DFT results

ordered Ta₀.₅Nb₀.₅N in P3m1, no. 156
functional: SevenNet-0 (machine-learned potential)
B0: 209 GPa

HfTiSi2C4 in P3m1, +3% biaxial strain in the (0001) plane
functional: PET-OMAD-S (machine-learned potential)
total energy per atom referenced to zero strain: 22.52 meV per atom
average of the two in-plane principal stresses (tension taken as positive): 9.338 GPa

ScGaO₃ in Cm, no. 8
functional: rVV10
remark: doubtful
orientationally averaged effective hole mass (harmonic average): 1.975 m₀

Co₃Fe in C2/m, no. 12, +2.4% biaxial strain in the (001) plane, other dimensions held
functional: DFT-PBEsol
mean nearest-neighbour (NN) spacing: 2.464 Å
shortest Co–neighbor distance in the first coordination shell: 2.449 Å
longest center-to-vertex distance in the Co coordination polyhedron: 2.545 Å

Sc2AlN3 in Immm, +0.5% biaxial strain in the (001) plane
functional: DFT-r2SCAN
remark: doubtful
electron band mass: 0.34 m₀

La₂ScBiO₆ in Fm3̄m, no. 225
functional: DFT-r2SCAN
remark: doubtful: the gap is so narrow that the bands may be inverted
orientationally averaged effective hole mass (harmonic average): 0.601 m₀

ordered Mg₀.₇₅Zn₀.₂₅SiAs₂ in P1, no. 1
functional: DFT-PBEsol
electron band mass: 0.15 m₀

cadmium tin nitride (CdSnN₂) in R3m, no. 160
functional: MACE-MPA-0 (machine-learned potential)
cell volume per atom: 16.3 Å3/atom

ordered HgS₀.₄Se₀.₄Te₀.₂ in C222, no. 21
functional: DFT-PBE
E_f: -0.18 eV per atom

Ni₂SeO in P4/mmm, no. 123
functional: DFT-PBEsol
cell volume per atom: 12.1 Å3/atom

SrSnTi2O6 in P4mm
functional: DFT-PBEsol
remark: doubtful
electron band mass: 0.70 m₀

1T-TiSSe in P3m1, no. 156
functional: optB88-vdW
cell volume per atom: 21.1 Å3/atom